SiC(11-20) slab in P3m1, 7.7 Å slab | PBE | average nearest-neighbor distance 1.734 Å | vertical distance between the film's topmost and bottommost nuclei 6.410 Å | shortest interatomic contact 1.361 Å
MgZn4O5 in I-4, (100) surface, 10.8 Å film | PBEsol | average nearest-neighbor distance 1.933 Å | vertical distance between the film's topmost and bottommost nuclei 9.953 Å | shortest interatomic contact 1.872 Å
CaAgP(10-10) slab in P-62m, 18.3 Å slab | PBE | average nearest-neighbor distance 2.734 Å | vertical distance between the film's topmost and bottommost nuclei 17.17 Å | shortest interatomic contact 2.582 Å
MgSnP2(110) slab in I-42d, 6.3 Å slab | PBE | average nearest-neighbor distance 2.498 Å | vertical distance between the film's topmost and bottommost nuclei 4.746 Å | shortest interatomic contact 2.412 Å
WMoN2 in P3m1, (11-20) surface, 5.9 Å film | PBE | average nearest-neighbor distance 1.968 Å | vertical distance between the film's topmost and bottommost nuclei 4.697 Å | shortest interatomic contact 1.928 Å
MgC2(001) slab in I4/mmm, 14.1 Å slab | r2SCAN | average nearest-neighbor distance 1.565 Å | vertical distance between the film's topmost and bottommost nuclei 12.53 Å | shortest interatomic contact 1.252 Å
Fe4Ni3(110) slab in C2/m, 11.8 Å slab | PBE | average nearest-neighbor distance 2.400 Å | vertical distance between the film's topmost and bottommost nuclei 10.78 Å | shortest interatomic contact 2.319 Å
Au2CuSn3 in R-3c, (11-20) surface, 7.4 Å film | PBEsol | average nearest-neighbor distance 2.647 Å | vertical distance between the film's topmost and bottommost nuclei 5.790 Å | shortest interatomic contact 2.593 Å
CuAl(11-20) slab in R-3m, 5.5 Å slab | r2SCAN | average nearest-neighbor distance 2.476 Å | vertical distance between the film's topmost and bottommost nuclei 4.019 Å | shortest interatomic contact 2.441 Å
Ni2B(100) slab in I4/mcm, 9.9 Å slab | PBE | average nearest-neighbor distance 2.043 Å | vertical distance between the film's topmost and bottommost nuclei 8.960 Å | shortest interatomic contact 1.955 Å
orthorhombic PtSi(010) slab, 3.6 Å slab | PBEsol | average nearest-neighbor distance 2.418 Å | vertical distance between the film's topmost and bottommost nuclei 2.624 Å | shortest interatomic contact 2.418 Å
CrCoS2Br2, sheet | PBE | average nearest-neighbor distance 2.342 Å | separation of the outermost nuclei along the surface normal 5.558 Å | lattice constant a 5.736 Å | unit-cell edge length b 5.741 Å | mean nearest-neighbour (NN) distance of chromium for a coordination number of 6 2.422 Å | mean nearest-neighbour (NN) distance of cobalt for a coordination number of 6 2.331 Å
ordered K0.4Na0.6Cl(100) slab in I4/mmm, 8.4 Å slab | PBEsol | average nearest-neighbor distance 2.812 Å | vertical distance between the film's topmost and bottommost nuclei 6.577 Å | shortest interatomic contact 2.705 Å
Co2NiCu2(001) slab in Immm, 6.2 Å slab | PBEsol | average nearest-neighbor distance 2.394 Å | vertical distance between the film's topmost and bottommost nuclei 4.764 Å | shortest interatomic contact 2.382 Å
BiSb3Te6 in Pm, sheet, 1-layer | PBE+D3(BJ) | average nearest-neighbor distance 3.020 Å | separation of the outermost nuclei along the surface normal 7.476 Å | lattice constant a 4.261 Å | unit-cell edge length b 7.401 Å
beta-NaFeO2-type LiInSe2(010) slab, 4.3 Å slab | PBE | average nearest-neighbor distance 2.503 Å | vertical distance between the film's topmost and bottommost nuclei 2.730 Å | shortest interatomic contact 2.471 Å
oP10-FeB4(010) slab, 5.3 Å slab | PBEsol | average nearest-neighbor distance 1.729 Å | vertical distance between the film's topmost and bottommost nuclei 4.638 Å | shortest interatomic contact 1.621 Å
Ta2VW3(010) slab in Cmmm, 9.0 Å slab | PBEsol | average nearest-neighbor distance 2.674 Å | vertical distance between the film's topmost and bottommost nuclei 6.882 Å | shortest interatomic contact 2.595 Å
ordered Cd0.2Zn0.8Se(100) slab in I-4m2, 4.0 Å slab | PBEsol | average nearest-neighbor distance 2.386 Å | vertical distance between the film's topmost and bottommost nuclei 2.588 Å | shortest interatomic contact 2.360 Å
CrMnSe2 in P-3m1, (10-10) surface, 6.6 Å film | PBE (remark: not the ground state) | average nearest-neighbor distance 2.595 Å | vertical distance between the film's topmost and bottommost nuclei 5.460 Å | shortest interatomic contact 2.574 Å
bcc Fe(001) slab in Im-3m, 9.9 Å slab | PBE | average nearest-neighbor distance 2.441 Å | vertical distance between the film's topmost and bottommost nuclei 8.517 Å | shortest interatomic contact 2.432 Å
rutile-type CaBr2(001) slab, 4.4 Å slab | r2SCAN | average nearest-neighbor distance 2.788 Å | vertical distance between the film's topmost and bottommost nuclei 2.811 Å | shortest interatomic contact 2.788 Å
MnP-type NiSi in Pnma, (001) surface, 13.8 Å film | PBEsol | average nearest-neighbor distance 2.261 Å | vertical distance between the film's topmost and bottommost nuclei 12.34 Å | shortest interatomic contact 2.224 Å
LiBC in P63/mmc, (11-20) surface, 8.2 Å film | PBE | average nearest-neighbor distance 1.750 Å | vertical distance between the film's topmost and bottommost nuclei 7.568 Å | shortest interatomic contact 1.403 Å